First-principles data

Crystal, Space group, Case, Theory, Remark, Result
Ca4 N2 Pd1, Cmcm, "substitutional Ba impurity at the Ca site (4-fold site), 1 in 16", PBEsol, -, substitution energy E_sub 0.68 eV
C7 Si5, Pmm2, -, r2SCAN, -, lattice constant a 2.934 Å; unit-cell parameter b 3.008 Å; unit-cell edge length c 13.32 Å
Br4 Hg1 Tl2, C2/m, "(1 0 0) facet, 11.8 Å film", r2SCAN, -, valence band maximum below the vacuum level 6.21 eV
Al4 O2 Pb1 Ti11, Pm, close pair, PBEsol, -, E(pair) − E(isolated defects) -0.141 eV
La1 Ni2 Sc1 Si2, P-3m1, "(11-20) facet, 8.2 Å film", HISS, -, work function φ 3.88 eV
BaCo2S3, Cmcm, "N substituting for S (4-fold site), 1 in 12", r2SCAN, -, substitution energy E_sub 1.49 eV
Au4 Ca5 Ge1, P4/mmm, "(1 0 1) facet, 10.4 Å film", r2SCAN, -, average nearest-neighbor distance 3.003 Å; height difference between the highest and lowest nuclei in the film 9.835 Å; separation of the closest pair of atoms 2.904 Å
K1 La2 O6 Ta1, R3, "substitutional Ba impurity at the K site, 1 in 4", PET-OMat-S (machine-learned potential), -, substitution energy E_sub -1.56 eV
V4Pt5Au, P4/mmm, "(110) surface, 7.6 Å film", PET-OMAD-S (machine-learned potential), -, surface formation energy 2.59 J/m^2
C15 LaCo2, Fd-3m, -, LDA, -, density of states within about 0.4 eV of the Fermi energy 1.447 states/eV per atom; spin polarisation near the Fermi level -46.93 %; highest spin moment of any atom 0.698 Bohr magnetons
Zr3Au2Zn4, -, "(001) film, about 14 Å thick ({10-11} on the underlying hexagonal axes)", PBEsol, -, lattice constant a 4.477 Å; unit-cell parameter b 9.699 Å; average nearest-neighbor distance 2.662 Å; thickness d from the bottommost to the topmost atom 12.20 Å
In4B4P2Sb5As, Fmm2, -, HSE06, doubtful: it includes the strain energy of another functional's geometry, alloy formation enthalpy from the P-4m2 parent compounds In2B2PSb3 and In2B2PAs3 0.374 meV per atom
Cd1 Cs4 F8 Fe1, Cmmm, -, r2SCAN, -, net spin moment 0.29 μB per atom
Ba1 Cu1 O2, P3121, -, HSE06, -, density of states within about 0.4 eV of the Fermi energy 0.350 states/eV per atom
Ag1 Sc4 Zn5, P4/mmm, -, r2SCAN, -, lattice constant a 3.304 Å; unit-cell edge length c 16.33 Å; volumetric mass density 5.727 g/cm^3; average nearest-neighbor distance 2.829 Å; separation of the closest pair of atoms 2.740 Å
As2 F12 Mn1, P-1, "2D sheet, 2 layers", r²SCAN+rVV10, -, valence band maximum below the vacuum level 8.56 eV